First-principles data

Crystal; Symmetry; System; Functional; Remark; Result
Au3Cu2; C2/m; (001) surface, 13.4 Å film; HSE03+SOC; -; density of states within about 0.2 eV of the Fermi level 0.265 states/eV per atom
Hf5Zn (010); Cmmm; 19.4 Å thick; EV93; -; density of states within about 0.2 eV of the Fermi level 1.190 states/eV per atom
MgNb2Rh3; P4/mmm; (110) surface, 8.3 Å film; r2SCAN meta-GGA; -; density of states within about 0.2 eV of the Fermi level 0.786 states/eV per atom
Y2PTe (11-20); R-3m; 4.1 Å thick; DFT-LDA; doubtful; density of states within about 0.2 eV of the Fermi level 0.855 states/eV per atom
Sc2InN; P6_3/mmc; -; r2SCAN+SOC; -; density of states within about 0.2 eV of the Fermi level 0.534 states/eV per atom
DyMoB4 (010); Pbam; 11.6 Å thick; DFT (PBEsol); -; "density of states within about 0.2 eV of the Fermi level 1.127 states/eV per atom; spin polarisation near the Fermi level -71.53 %; largest spin moment on one atom 4.814 μB"
Ti2Ni2Zn3; R-3m; (10-11) surface, 10.7 Å film; vdW-DF2; -; density of states within about 0.2 eV of the Fermi level 0.694 states/eV per atom
Nb3Rh7; C2/m; (100) surface, 20.6 Å film; r2SCAN+D3(BJ)-ATM; -; density of states within about 0.2 eV of the Fermi level 0.674 states/eV per atom
Sc5Al3; I4/mmm; -; r2SCAN+rVV10; -; density of states within about 0.2 eV of the Fermi level 0.857 states/eV per atom
CoPd4Al5 (110); P4/mmm; 8.5 Å thick; HISS; -; "density of states within about 0.2 eV of the Fermi level 0.262 states/eV per atom; spin polarisation near the Fermi level -5.33 %; largest spin moment on one atom 1.756 μB"
Sr5AgZn4 (101); P4/mmm; 14.9 Å thick; HSE06 hybrid DFT; -; density of states within about 0.2 eV of the Fermi level 0.623 states/eV per atom
Pd5Se (100); C2/m; 3.8 Å thick; DFT (PBEsol); -; density of states within about 0.2 eV of the Fermi level 1.415 states/eV per atom
Y2RhGa3 (10-10); P6_3/mmc; 4.7 Å thick; vdW-DF2; -; density of states within about 0.2 eV of the Fermi level 1.038 states/eV per atom
Hf2VC3; I4/mmm; (110) surface, 6.7 Å film; HSE06 hybrid DFT; -; density of states within about 0.2 eV of the Fermi level 0.234 states/eV per atom
ordered In0.2Ga0.8P0.4Sb0.6; R3m; -; SG4; -; density of states within about 0.2 eV of the Fermi level 0.034 states/eV per atom
PtAg5; -; (10-10) thin film, film thickness ca. 13 Å, Miller–Bravais indices {11-20} in the hexagonal parent, Au substitution at the outermost Ag positions; DFT (PBEsol); -; density of states within about 0.2 eV of the Fermi level 0.328 states/eV per atom
Y6RhZn5; Cmmm; (010) surface, 22.2 Å film; r2SCAN meta-GGA; -; density of states within about 0.2 eV of the Fermi level 0.698 states/eV per atom
Ca5Pt2 (001); C2/c; 7.5 Å thick; HSE06 hybrid DFT; -; density of states within about 0.2 eV of the Fermi level 0.421 states/eV per atom
La3ZnIn2; P4/mmm; (110) surface, 10.6 Å film; HSE06 hybrid DFT; -; density of states within about 0.2 eV of the Fermi level 0.609 states/eV per atom
MgYAu2 (10-10); P6_3/mmc; 8.0 Å thick; r2SCAN meta-GGA; doubtful; density of states within about 0.2 eV of the Fermi level 0.652 states/eV per atom
LaPtGa2Al; Imm2; -; rev-vdW-DF2; -; density of states within about 0.2 eV of the Fermi level 0.465 states/eV per atom
Fr2NbBr6 (110); Fm-3m; 3.8 Å thick; r2SCAN meta-GGA; -; density of states within about 0.2 eV of the Fermi level 1.619 states/eV per atom
TiIrAl2 (100); I-4m2; 7.8 Å thick; r2SCAN+SOC; -; density of states within about 0.2 eV of the Fermi level 0.465 states/eV per atom
YHfIr2 (110); P4/mmm; 6.8 Å thick; DFT (PBEsol); -; density of states within about 0.2 eV of the Fermi level 0.546 states/eV per atom